Computed values

r2SCAN+rVV10 predicts that TaNbMoMn (space group P4mm, tetragonal) has a mean atomic volume of 15 Å³/atom.

hybrid DFT (HSE06) gives Ta₃Nb₄N₇ (space group I4/mmm, tetragonal) an enthalpy of formation of -1.0 eV per atom.

MS-B86bl predicts that Mn₂Pt₃Ni₅ (space group P4/mmm, tetragonal) (remark: doubtful: it includes the strain energy of another functional's geometry) has an enthalpy of formation of -0.1 eV per atom.

DFT-PBEsol gives Pd₃Au₄ (space group Immm, orthorhombic) a theoretical Eg of 0.0 eV.

GAM gives Si at the C position (4-fold site) in calcium carbide-III (1 in 48) (remark: doubtful: it includes the strain energy of another functional's geometry) a ΔE_sub of 2.5 eV.

BEEF-vdW gives Sr₃LaFe₄O₁₂ (space group Im3̄m, cubic) (remark: doubtful) a spin polarisation near the Fermi level of -48.55 %.

DFT (r2SCAN) predicts that ZrNbTe4 (space group P-3m1) has a DOS within ~0.4 eV of EF of 0.460 states/eV per atom.

hybrid DFT (HSE06) predicts that Co₂Pd (space group P6̄2m, hexagonal) has a theoretical Eg of 0.0 eV.

hybrid DFT (HSE06) gives Cr substituting for Ca (11-fold site) in Ca3SiO (space group Imma) (1 in 18) a theoretical highest occupied to lowest unoccupied eigenvalue gap of 0.108 eV, a net spin magnetic moment per cell of 4 Bohr magnetons and a maximum spin magnetic moment on a single atom of 3.445 Bohr magnetons.

optB86b-vdW predicts that Ge at the In position in CuHg₂InS₄ (space group Pmn2₁, orthorhombic) (1 in 4) has a theoretical highest occupied to lowest unoccupied eigenvalue gap of 0.000 eV.

hybrid DFT (HSE06) predicts that Au at the Cu position (4-fold site) in α-copper(II) orthovanadate (space group P1̄, triclinic) (1 in 6) (remark: doubtful: it includes the strain energy of another functional's geometry) has a ΔE_sub of 2.6 eV.

HISS gives a (0 0 1)-oriented surface of Co₈Ga (space group I4/mmm, tetragonal) (3.5 Å film) (remark: doubtful: the cells may be in different spin or electronic states, so their differences needn't come from the stated change) a DOS within ~0.2 eV of EF of 0.102 states/eV per atom, a spin polarisation near the Fermi level of 99.97 % and a maximum spin magnetic moment on a single atom of 2.223 Bohr magnetons.

HSEsol predicts that a neutral vacancy on the vanadium sublattice in LaV₂Si₂C (space group P4/mmm, tetragonal) (24-atom cell) (remark: doubtful: the cells may be in different spin or electronic states, so their differences needn't come from the stated change) has a DOS within ~0.4 eV of EF of 0.286 states/eV per atom.

DFT (r2SCAN) predicts that AgTeCl₅F (space group I4mm, tetragonal) has a DOS within ~0.4 eV of EF of 0.156 states/eV per atom.

WC predicts that a (0 1 0)-oriented surface of Ga₃Al₂PAs₄ (space group Cm, monoclinic) (4.0 Å film) has an E_vac − E_CBM of 3.5 eV.

r2SCAN+rVV10 predicts that Ta₄GaGeC₂ (space group P6̄m2, hexagonal) has a DOS within ~0.4 eV of EF of 0.364 states/eV per atom.

AM05 predicts that a neutral Al vacancy (next to 10 Al and 2 Cr) in CrAl7 (space group Fm-3m) (32-atom cell) has a DOS within ~0.4 eV of EF of 0.490 states/eV per atom, a spin polarisation near the Fermi level of 6.69 % and a maximum spin magnetic moment on a single atom of 2.946 Bohr magnetons.

DFT (r2SCAN) gives a (0 1 0)-oriented surface of RbInP (space group C2/m, monoclinic) (8.3 Å film) a surface energy γ of 0.5 J/m².

hybrid DFT (HSE06) gives V₄Pt₅Pd (space group P4/mmm, tetragonal) (remark: doubtful: it includes the strain energy of another functional's geometry) an enthalpy of formation of -0.6 eV per atom.

DFT (r2SCAN) predicts that neutral antisite Pb on the Se sublattice (site 2 of 2) in ordered PbS₀.₆₂₅Se₀.₃₇₅ (space group P1̄, triclinic) (32-atom cell, from the pure elements) (remark: doubtful) has a formation energy of 3.1 eV.

hybrid DFT (HSE06) predicts that HfTiNb₂Ge₂ (space group I4mm, tetragonal) (remark: doubtful: it includes the strain energy of another functional's geometry) has an enthalpy of formation of -0.7 eV per atom.

DFT (r2SCAN) gives a (1 0 0)-oriented surface of Sc₆RuCo (space group I4/mmm, tetragonal) (8.9 Å film) a net spin moment of 0.2 Bohr magnetons per atom.

DFT (r2SCAN) gives a neutral As vacancy in rock-salt InAs (space group Fm-3m) (32-atom cell) a mean outward relaxation of the nearest neighbours around the defect of 0.122 Å and a displacement d_max of the most displaced host atom of 0.122 Å.

AM05 gives the (10-10) surface of rhombohedral BaBiO3 (space group R-3) (3.6 Å film) a theoretical Eg of 1.1 eV.